Within r2SCAN+U, SrCa₃Mn₈O₁₆ (No. 31) is found to have a ρ of 4.84 g/cm³ and an energy relative to competing phases of 52 meV per atom.
The (111̄) surface of Tl₂Sn₂S₅ (No. 15) was studied in r2SCAN+rVV10, where its E_surf equals 0.34 J/m^2.
MnTi4O10 (I41/a) was studied in DFT-r2SCAN, where its magnetic moment equals 0.00 μB/atom.
Within DFT-r2SCAN, NaU₂Hf₄P₇ (No. 12) (remark: the magnetic order is undecided) is found to have a maximum local magnetic moment of 2.09 μ_B, a saturation magnetisation μ_0M_s of 0.07 T, a magnitude of the spin polarization at the Fermi level of 30 % and an energetic preference for ferromagnetism over the lowest-lying alternative ordering of 0.0 meV per magnetic atom.
The (0001) surface of Tl3Lu3WO12 (R3) was studied in DFT-r2SCAN, where its E_surf equals 0.69 J/m^2.
Within G₀W₀@r2SCAN, InNbMoO₇ (No. 147) is found to have a computed G0W0 band gap of 4.91 eV.
Within DFT-r2SCAN, Y12Co35PtB24 (Cmmm) (remark: the magnetic order is undecided) is found to have a maximum local magnetic moment of 0.74 μ_B, a saturation magnetisation μ_0M_s of 0.02 T and a magnitude of the spin polarization at the Fermi level of 1 %.
lithium metaplumbate (No. 12) was studied in DFT-r2SCAN, where its computed electronic band gap equals 2.12 eV.
Within DFT-HSE06, LaNd₃Ag₄Cl₁₆ (No. 81) (remark: 4f levels left out) is found to have a computed electronic band gap of 4.76 eV.
AlB2-type tantalum diboride was studied in the RPA on formation and cohesion (on r2SCAN's orbitals), where its ACFDT-RPA formation energy equals -0.66 eV atom⁻¹ and its cohesive energy E_coh from ACFDT-RPA equals 7.08 eV atom⁻¹. Measurements on TaB2 (P6/mmm) find a formation enthalpy of -209.3 kJ/mol, or -0.7231 eV/atom (298 K) and a cohesive energy of 7.37 eV per atom (hexagonal, atomization energy from thermochemical data at 298 K).
In₃AlP₄ (No. 215) was studied in DFT-r2SCAN, where its ΔHf equals -0.46 eV atom⁻¹.
Within DFT-r2SCAN, InTa3S6 (P-62m) is found to have a ρ of 6.19 g/cm³, an energy relative to competing phases of 7 meV per atom, an energy of cohesion of 5.54 eV atom⁻¹ and a DOS at the Fermi level of 0.43 per eV per atom.